DFT results

Crystal & Space group & System & Functional & Result \\
\hline
Mg$_{2}$CdZnO$_{4}$ & Cm, #8 & - & PBEsol & VRH shear modulus G 78.41 GPa; Young's modulus E in the Hill approximation 202.0 GPa; highest Γ-point phonon frequency of the simulation cell 583.5 cm-1; relative energy vs. P4/mmm ordering -34.45 meV atom⁻¹ \\
InGaSe$_{2}$ & P-3m1, #164 & - & HSE06@PBE & computed minimum direct band gap 1.028 eV \\
elemental bismuth (Bi) & P4/nmm, #129 & external pressure of 2 GPa & optB88-vdW & mean density of states in a window of roughly ±0.2 eV centred on E$_{F}$ 0.575 states/eV per atom \\
RuNiAl$_{2}$ & P2$_{1}$, #4 & - & PBEsol & computed energy band gap 0.00 eV \\
vanadium(III) oxide chloride (VOCl) & - & freestanding sheet, biaxially strained in plane by +2.4% & PBEsol & ⟨d$_{NN}$⟩ 2.109 angstrom; thickness d from the bottommost to the topmost atom 4.839 angstrom; shortest bond length from Cl to its first coordination sphere 2.355 angstrom; d$_{max}$ from Cl to its first coordination shell 2.355 angstrom \\
Hf$_{3}$MoN$_{2}$ & Amm2, #38 & under uniaxial strain of +3.6% in the [001] direction & PBEsol & computed energy band gap 0.00 eV \\
ZrSi3O8 & P-4m2 & at 6 GPa & PBE & computed minimum direct band gap 4.767 eV \\
Ge3Si3N8 & Pm & - & PBE & average volume per atom 11.7 A^3/atom \\